Calculated properties

NbWSi (Pnma, orthorhombic) | SG4 | energy of formation -0.5 eV per atom